According to PBEsol, hexagonal diamond (carbon) (+2% biaxial strain in the (0001) plane, other dimensions held) has a mean nearest-neighbour distance of 1.559 Å, a shortest C–neighbor distance in the first coordination shell of 1.559 Å and a longest C–neighbour distance in the first coordination sphere of 1.561 Å.
According to vdW-DF-cx, L12 scandium trialuminide has a V/N of 17.2 Å³ per atom.
According to PBEsol, GaAlO3 in R3, No. 146 (+2% biaxial strain in the (0001) plane) has an εzz (z normal to the (0001) plane) of -1.127 %.
According to GFN1-xTB (tight binding), W2SSe3 in P3m1, No. 156 has a V/N of 18.3 Å³ per atom.
At the PBE level, a 2D slab of HfTiS2Se2 (+0.5% uniaxial strain along a shortest lattice vector) shows an elastic strain energy of 0.226 meV per atom and a uniaxial stress (tension positive) of 0.376 N/m.
According to r²SCAN, cubic Mn3Ga in Fm-3m, No. 225 has a magnetic moment per atom of 0.00 μB per atom. Experimentally, Mn3Ga (cubic D0_3, Fm-3m) has a saturation moment per atom of 0.133 μB (film, 300 K, on V-buffered MgO, possible atomic disorder).
According to PBE, Al3P2As in Imm2 (+2.4% biaxial strain in the (001) plane) has an elastic strain energy of 8.865 meV per atom and an average in-plane stress (tensile positive) of 2.677 GPa.
At the r²SCAN level, SrBaHf2O6 in P4/mmm (remark: doubtful) shows a directionally averaged hole effective mass (harmonic mean) of 1.248 m0.